DFT results

DD-PBE0 on r2SCAN geometries run on excess Sn atom in non-crystalline Si4O5N2, defect charge +1, E_F at mid-gap, mean over cells (lowest-energy site in each) (remark: not checked against measurements; a learned potential made the glass; charge or spin leaves the guest in some cells) finished: solution energy relative to a free Sn atom = -1.55 eV
DFT (r2SCAN) run on MoN [#62], substitutional Nb impurity at the Mo site (Nb_{Mo}), chemical potentials bounded by the elemental phases or spontaneous vacancy formation, competing compounds not considered (remark: not checked against measurements; the perfect host can distort, which makes this less sure) finished: heat of solution of bulk niobium at the Mo-rich limit = -1.25 eV, heat of solution of bulk niobium at the N-rich limit = -2.27 eV
optB86b-vdW on r2SCAN geometries run on RhAl [#221], substitutional vanadium impurity at the Al site (remark: not checked against measurements) finished: solution energy of V relative to bulk V and bulk Al = 1.91 eV
DFT (r2SCAN) run on ZrSi2 [#63], substitutional Li impurity at the Si site (Li_{Si}), most stable of the symmetry-inequivalent sites, chemical-potential limits from the pure elements or the onset of spontaneous vacancies, other compounds neglected (remark: not checked against measurements) finished: heat of solution of bulk lithium at the Zr-rich limit = -0.55 eV, heat of solution of bulk lithium at the Si-rich limit = 0.24 eV
DFT (r2SCAN) run on IrO2 [#136], phosphorus trapped by the oxygen vacancy, P coordination: 3 Ir + 1 O, vacancy E_f included, P ref.: PH3 with H2 evolved, O ref.: pure element (remark: not checked against measurements) finished: heat of solution without zero-point correction = 2.72 eV, solution energy E_sol including zero-point energy = 2.58 eV
DFT (r2SCAN) run on Ti2N [P42/mnm], interstitial Br, most stable site, Br next to 8 Ti and 4 N, Br taken from Br2 gas (remark: not checked against measurements) finished: heat of solution without zero-point correction = 3.88 eV, solution energy E_sol including zero-point energy = 3.91 eV
RPBE on r2SCAN geometries run on TaB2 [#191], Au interstitial (Au_{i}) (remark: not checked against measurements; it pushes an atom of B off its site) finished: Au defect formation energy (reference: elemental bulk Au) = 8.51 eV
DFT (r2SCAN) run on Ni3Si [Pm-3m], Sc on Ni's site, rich limits set by the pure elements or spontaneous vacancies, ignoring other compounds (remark: not checked against measurements) finished: heat of solution of bulk scandium at the Ni-rich limit = 0.50 eV, heat of solution of bulk scandium at the Si-rich limit = -0.08 eV
DFT (r2SCAN) run on Nb2N [#162], substitutional Ge impurity at the N site (Ge_{N}), lowest-energy inequivalent site (remark: not checked against measurements) finished: E_sol(Ge) vs. bulk Ge and N2 = 5.43 eV
HSE06 on r2SCAN geometries run on excess Ru atom in non-crystalline Y2Si2O7, defect charge +3, E_F at mid-gap, mean over cells (lowest-energy site in each) (remark: not checked against measurements; a learned potential made the glass) finished: solution energy relative to a free Ru atom = -2.51 eV
PBEsol on r2SCAN geometries run on Re [#194], substitutional Os atom (Os_{Re}) (remark: not checked against measurements) finished: Os defect formation energy (reference: elemental bulk Os) = -0.24 eV
PBEsol on r2SCAN geometries run on an extra Mg atom in borophosphosilicate glass with three B and two P to 14 Si, charge +1, Fermi level at mid-gap, mean over cells' lowest sites (remark: not checked against measurements; the glass is a bond-switching model; charge or spin leaves the guest in some cells; an electronic state is unsure) finished: solution energy with respect to elemental bulk Mg = -0.19 eV, solution energy relative to a free Mg atom = -1.91 eV
PBEsol on r2SCAN geometries run on Ti2CN [#141], substitutional Pd impurity at the Ti site (Pd_{Ti}), ordered alloy (remark: not checked against measurements) finished: solution energy of Pd relative to bulk Pd and bulk Ti = 6.10 eV
r2SCAN+rVV10 on r2SCAN geometries run on Ni dissolved interstitially in a-SiCN:H with 21% H, defect charge +3, E_F at mid-gap, mean over cells (lowest-energy site in each) (remark: not checked against measurements; the glass is a bond-switching model; the guest binds to a flaw of the glass in some cells; the glass settled further in some cells; charge or spin leaves the guest in some cells) finished: solution energy with respect to elemental bulk Ni = 3.87 eV, solution energy relative to a free Ni atom = -0.98 eV
DFT (r2SCAN) run on TiSi2 [#70], iodine trapped by the titanium vacancy, 4 Ti and 10 Si neighbouring I, after migration of one Si from its own sublattice to that of Ti, energy to create the vacancy included, I supplied by HI liberating H2, Ti removed to a pure Ti reservoir (remark: not checked against measurements) finished: heat of solution without zero-point correction = 6.67 eV, solution energy E_sol including zero-point energy = 6.69 eV
r2SCAN+rVV10 on r2SCAN geometries run on an extra Co atom in amorphous GeS2, charge 0, mean over cells' lowest sites (remark: not checked against measurements; a learned potential made the glass; the guest binds to a flaw of the glass in some cells) finished: solution energy with respect to elemental bulk Co = -0.50 eV, solution energy relative to a free Co atom = -5.40 eV